Computed values

Formula; Symmetry; System; Theory; Calculated minimum vertical band gap [eV]
C2CsCu; P42/mmc; -; MS-B86bl; 2.018
F6NiSr; R-3m; under an applied pressure of 4 GPa; M11; 9.698